Computed values

- low-density non-crystalline InGaZnO4 (mass density 5.24 g/cm³), O atom (neighbours Ga at 1.84 Å (which has 4 O), In at 2.11 Å (5 O), In at 2.12 Å (4 O); 2.98 Å from the defect) at an O vacancy (charge +2; the missing O was bonded to 2 In and 2 Zn; nearest metals Zn at 2.3 Å, In at 2.5 Å, Zn at 3.1 Å, Ga at 3.3 Å and In at 3.3 Å): r2SCAN with half a core hole (remark: such values missed their lab check; a learned potential made the glass) O K-edge XANES onset shift (same atom, with defect minus without) -0.28 eV, O K-edge NEXAFS centroid shift referenced to the same atom without the defect -0.09 eV